Computed values

gas-phase reaction RuCpCl(CO)2 → RuCpCl(CO) + CO / PBE0-D3(BJ) / Ru-L bond length in the reactant (L = leaving ligand, bound through C): 1.871 Å / Wiberg-Mayer bond order to the leaving group (total): 1.02 / relaxed force constant of the breaking bond: 304 N/m / QTAIM charge of the leaving ligand in the reactant: -0.11 e / De to unrelaxed fragments: 225 kJ mol⁻¹
the gas-phase reaction Ru(dmp)3 → Ru(dmp)2 + dmp, dmp: 3-dimethylaminopropyl / PBE0-D3(BJ) / Ru-L bond length in the reactant (L = leaving ligand, bound through C): 2.064 Å / Ru-L bond length in the reactant (L = leaving ligand, bound through N): 2.486 Å / Wiberg-Mayer bond order to the leaving group (total): 0.92 / QTAIM charge of the leaving ligand in the reactant: -0.29 e / De to unrelaxed fragments: 387 kJ mol⁻¹